[r²SCAN] antipolar orthorhombic (Pbca) Hf0.5Zr0.5O2, clamped to the polar phase's (011) plane at +2% biaxial strain, in its own lowest orientation, one quasi-random Hf16Zr16O64 cell (remark: not checked against measurements): shortest edge of the pseudocubic cell = 5.028 Å, middle edge of the pseudocubic cell = 5.099 Å, longest edge of the pseudocubic cell = 5.372 Å
[r²SCAN+rVV10] hydroxylated α-phase Al2O3(0001) at 15.3 bridging OH per nm², reaction OH* + H2O2 → OOH* + H2O (surface group's replacement), simulation box cross-sectional area: 1.37 nm2 (remark: charges from the smooth valence density): Bader charge of the reacting H atom at the transition state = 0.65 e
[dielectric-dependent r²SCAN hybrid on r²SCAN geometries] InP (space group F-43m), tin on the indium sublattice at the In-core 30° Shockley partial dislocation, Burgers vector 1/6⟨112⟩, line along ⟨110⟩, glide plane (111), core structure: glide set, with its core atoms paired along the line, one defect per 16.7 Å of line (remark: the same calculation in r2SCAN missed its lab check in Si; includes the potential of a charged line, which depends on the cell): binding energy to the dislocation (positive if they attract, charge +1) = 0.76 eV
[optB88-vdW//rev-vdW-DF2] process Hf(NH2)I3(a) → Hf(HI)(NH)I2(a) at the Hf/N-terminated HfN(100) surface (remark: the same calculation in rev-vdW-DF2 missed its lab check): activation barrier from the adsorbed reactant = 2.82 eV
[B3LYP-D4/C-PCM] the aqueous cleavage of the Si-H bond of Si(SiH3)3-H (a cluster model of silicon) by F⁻, 6 further explicit waters, etchant at 1 mol/L, associative path (remark: this method missed its lab check): Gibbs energy rise at 25 °C (between the two points that set ωB97M-V's barrier) = 124.9 kJ/mol
[r²SCAN] In-Ga-Zn oxide (amorphous, 10:1:1 metal atomic ratio), Ga atom (with a share of the trapped electrons; neighbours O at 1.89, 1.89 and 1.94 Å; nearest metal In at 2.81 Å; 1.58 Å from the defect) at an O vacancy with one H 2.5 Å away (charge -1; as H on metal; the missing O was bonded to 3 In and 1 Ga; the metals nearest to the vacant site are Ga at 1.6 Å, In at 2.1 Å, In at 2.2 Å, In at 2.4 Å and In at 3.6 Å) (remark: a learned potential made the glass; the structure isn't a minimum in HSE06; metals trap two of the electrons, and in HSE06 such forms are almost never as stable as charge +1): gain of s electrons in the atom's sphere (relative to the same atom without the defect) = 0.12
[r²SCAN-D4/SMD//B3LYP-D4] Si–O cleavage reaction Si(CH3)(OH)2–OSi(OH)3 + HF + H3PO4 in water (cluster model of low-k OSG), reactants plus 3 explicit H2O, preformed etchant complex conc. 1 M, associative mechanism (remark: this method missed its lab check; the change with temperature is unreliable): log10 of the Eyring rate per bond in s⁻¹ (80 °C, 1 mol/L of preassociated etchant) = 3.0, log10 of the Eyring rate per bond in s⁻¹ (160 °C, 1 mol/L of preassociated etchant) = 2.4
[harmonic transition-state theory on optB88-vdW//rev-vdW-DF2] reaction Ni(CH2CHCH2)(Cp)* → Ni(CH2CHCH2)* + (Cp)* on Al/Ni-terminated NiAl(110) precovered with 2.1 CH3CH(CH2)CH3 per nm², slab area 0.94 × 10⁻¹⁴ cm² per cell (remark: the same calculation in rev-vdW-DF2 missed its lab check on clean surfaces' barriers; DFT didn't follow the whole path; may be too fast, as any rise to the separated fragments isn't counted): log10 of the forward rate constant in s⁻¹ (200 °C) = 4.1, log10 of the forward rate constant in s⁻¹ (300 °C) = 5.6, log10 of the forward rate constant in s⁻¹ (400 °C) = 6.7, log10 of the reaction probability per collision from the gas (300 °C, if the layer doesn't block it) = -4.1
[r²SCAN] sinoite (Si2N2O), B_Si–O_N, most stable configuration of each charge state (remark: not checked against measurements): relaxation volume (charge 0) = -6.6 Å³, slope of the formation energy with tensile biaxial strain in the (001) plane (charge 0) = 74 meV/%, slope of the formation energy with tensile strain under uniaxial stress along [100] (charge 0) = 39 meV/%
[HSE06 on r²SCAN+rVV10 geometries] layered hexagonal (held flat) Al0.67Sc0.33N with Ca on 8.33% of the cation sites and Hf on 8.33% of the cation sites, stress-free, one quasi-random Al24Sc16Hf4Ca4N48 cell (remark: this method missed its lab check): calculated band gap (counting any defect levels) = 2.20 eV
[r²SCAN on r²SCAN+rVV10 geometries] bare Mo(110) surface, C atom (bonded to H and 2 C, and to 2 Mo of the surface; one of 2 alike) of intact adsorbed Ru(acac)3, adsorbate coverage of 0.65 per nm² (remark: partly dissociated, with a bond stretched by over 18%; at best metastable, as a reacted form is lower): Bader charge of C (ground state) = -0.24 e, Bader charge of C (with the core hole, counting its charge) = -1.21 e, adsorbate's gain of Bader electrons with the core hole (which overstates the charge transfer) = 0.84
[HSE06] zircon-type ZrSiO4, point defect H_i, spin state with total moment 1 μB for defect charge 0 and 0 μB for defect charge -1, metastable form of the defect at charge 0 (remark: one charge is never the lowest (negative U); one vibration describes it poorly; such values missed their lab check): Huang Rhys factor (charge 0, from the geometry of charge -1) = 40, effective phonon energy (charge 0, along the 0/-1 configuration coordinate) = 44 meV, Huang Rhys factor (charge -1, from the geometry of charge 0) = 42, effective phonon energy (charge -1, along the 0/-1 configuration coordinate) = 54 meV, emission width at 0 K (hole capture at charge -1) = 0.67 eV